Computed values

[DFT (PBEsol)] Mg6RhAg2 (P-3m1): elastic constant C33 = 120.7 GPa, elastic constant C44 = 18.07 GPa, Poisson's ratio (Hill average) = 0.342, longitudinal speed of sound in a polycrystal = 4.379 km/s, transverse speed of sound in a polycrystal = 2.148 km/s, elastic Debye temperature = 273.4 K
[HISS] ordered Cd0.75Zn0.25S (11-20) (R3m), film 6.0 angstroms in thickness: ionization energy = 6.85 eV
[r2SCAN meta-GGA] AlGa4AsSb4 (R3m), Al-site Pb (Pb_Al), site fraction 1/4: lattice constant a = 4.304 Å, lattice constant c = 52.88 Å, mean distance from the doped site to its 4 nearest neighbours = 2.895 Å, change in volume per atom = 1.836 %
[DFT (PBEsol)] Al2Fe8Si (C2/m): lattice constant a = 11.61 Å, lattice constant b = 3.916 Å, lattice constant c = 6.128 Å, density = 7.316 g/cm³, mean distance to the nearest neighbour = 2.382 Å, β of the conventional cell = 120.5 °
[rMS-RPBEl] ordered GeSe0.5Te0.5, 2D form: ionization energy = 3.97 eV
[HSE06 hybrid DFT] AgNiPt2 (R-3m): density of states within about 0.2 eV of the Fermi level = 0.378 states/eV per atom, spin polarisation near the Fermi level = -19.21 %, largest spin moment on one atom = 1.374 μB
[DFT-LDA] Al3Ga4N3P4 (Cm), N-site C (C_N) (next to 4 Al), site fraction 1/9 (remark: doubtful: it includes the strain energy of another functional's geometry): substitution energy = 2.84 eV
[DFT (PBEsol)] Pt4La4Sr (100) (I4/m), film 14.3 angstroms in thickness: work function = 3.07 eV
[MS2] BaMg2Ge2 (I4/mmm), Li substituting for Mg, 1 in 10 (remark: doubtful: it includes the strain energy of another functional's geometry): substitution energy = -0.06 eV
[HSE06 hybrid DFT] FeMn3C4 (Pmm2) (remark: doubtful: the cell isn't fully relaxed): volume = 10.8 Å³ per atom
[HSE06 hybrid DFT] ScSbTe (010) (Pnma), film 8.1 angstroms in thickness (remark: doubtful): calculated smallest direct gap = 0.263 eV
[DFT (PBEsol)] Cu2MgBa (11-20) (R-3m), film 9.0 angstroms in thickness: surface energy = 0.75 J/m²
[r2SCAN meta-GGA] Al2Ti (Cmmm), Al-site Mo (Mo_Al) (site 1 of 3), site fraction 1/24: density of states within about 0.4 eV of the Fermi level = 0.486 states/eV per atom
[DFT (PBEsol)] β-HgS (F-43m), Ti substituting for Hg, 1 in 27: substitution energy = -1.75 eV
[GAM] CdSnO3 (R3c), (11-20) surface, 8.3 Å film: electron affinity = 5.44 eV
[HSE06 hybrid DFT] Ga2ZnCu9 (P4/mmm), neutral H interstitial (H_i), 48-atom simulation cell: density of states within about 0.4 eV of the Fermi level = 0.207 states/eV per atom
[LDA (VWN)] Cu2EuSi2 (I4/mmm): calculated band gap = 0.00 eV
[HSE06 hybrid DFT] InPdCa4 (100) (C2/c), film 8.5 angstroms in thickness (remark: doubtful: it includes the strain energy of another functional's geometry): surface energy = 0.56 J/m²
[GAM] VTiSi4 (001) (C2/m), film 21.2 angstroms in thickness: work function = 4.21 eV
[SG4] BeCs2O2 (010) (C2/m), film 11.7 angstroms in thickness: ionization energy = 2.74 eV
[PBEsol+SOC] Cr2CuAgSbS6 (C2) (remark: doubtful: it includes the strain energy of another functional's geometry): energy of mixing from Cr2Ag2SbS6 and Cr2Cu2SbS6 in the C2/m structure = 6.997 meV/atom
[r2SCAN meta-GGA] IrMn2N (P-6m2): calculated band gap = 0.00 eV
[r2SCAN meta-GGA] Mg6Pt2Ag (P-3m1), (10-10) surface, 8.0 Å film: work function = 3.84 eV
[WC] AlAu2 (Fmmm): calculated band gap = 0.00 eV; vs lab value: AlAu2 (phase not stated): band gap 0 eV (metallic, no gap)